{"formula": "tetragonal ZrO2 (P42/nmc) with cation sites 6.25% occupied by Sn and O sites 1.56% vacant, uncompensated", "case": "stress-free, one quasi-random Zr30Sn2O63 cell", "xc": "r²SCAN+rVV10", "average volume per cation [Å^3]": 33.73}
{"formula": "lanthanum-doped wurtzite GaN (8.33% of cation sites)", "case": "(0001) film at +2% biaxial strain, one quasi-random Ga44La4N48 cell", "xc": "r²SCAN+rVV10", "average volume per cation [Å^3]": 24.65, "axial ratio": 1.565, "mean dimensionless internal parameter, u": 0.3842, "σin-plane, mean (+ tensile, − compressive) [GPa]": 6.9}
{"formula": "Ca-substituted polar orthorhombic Hf0.5Zr0.5O2 with Ca on 3.12% of cation sites and 1.56% of the O sites vacant to compensate it", "case": "clamped to the polar phase's (111) plane at +1% biaxial strain, in its own lowest orientation, one quasi-random Zr16Hf15CaO63 cell", "xc": "r²SCAN+rVV10", "average volume per cation [Å^3]": 34.07, "σin-plane, mean (+ tensile, − compressive) [GPa]": 3.6}
{"formula": "ZrO2 (polar orthorhombic, No. 29) doped with La on 3.12% of cation sites and F on 1.56% of anion sites", "case": "stress-free, one quasi-random Zr31LaO63F cell, lowest unconstrained path found for polarization reversal in 32 formula units", "xc": "r²SCAN+rVV10", "saddle-point volume per cation site [Å^3]": 34.37, "calculated Eg (at the transition state) [eV]": 4.7}
{"formula": "Sc-substituted polar orthorhombic Hf0.5Zr0.5O2 with Sc on 6.25% of cation sites and 1.56% of the O sites vacant to compensate it", "case": "(001) film at -3% biaxial strain, one quasi-random Hf15Zr15Sc2O63 cell, uniform polarization reversal with oxygen crossing the cation planes, through Pbcm", "xc": "r²SCAN+rVV10", "saddle-point volume per cation site [Å^3]": 32.21, "calculated Eg (at the transition state) [eV]": 4.2}
{"formula": "Pca21-phase Hf0.5Zr0.5O2 doped with 6.25% Al and 3.12% Ge (cation-site basis) and containing 1.56% compensating O vacancies (O-site basis)", "case": "stress-free, one quasi-random Zr15Hf14Al2GeO63 cell", "xc": "r²SCAN+rVV10", "average volume per cation [Å^3]": 33.13, "average anion off-centering along the polar direction, relative to the fluorite sites [Å]": 0.212}
{"formula": "Ce-substituted HfO2 with the tetragonal P42/nmc structure and an Ce cation fraction of 12.5%", "case": "clamped to the polar phase's (111) plane at 0% biaxial strain, in its own lowest orientation, one quasi-random Hf28Ce4O64 cell", "xc": "r²SCAN+rVV10", "remark": "the tetragonal cell is distorted, and is tetragonal only on average", "average volume per cation [Å^3]": 34.02, "σin-plane, mean (+ tensile, − compressive) [GPa]": 0.0}
{"formula": "Zn and Ti co-doped wurtzite AlN (16.7% and 16.7% of cation sites, respectively)", "case": "(0001) film at -1% biaxial strain, one quasi-random Al32Zn8Ti8N48 cell", "xc": "r²SCAN+rVV10", "average volume per cation [Å^3]": 21.53, "axial ratio": 1.618, "mean dimensionless internal parameter, u": 0.3797, "σin-plane, mean (+ tensile, − compressive) [GPa]": -4.0}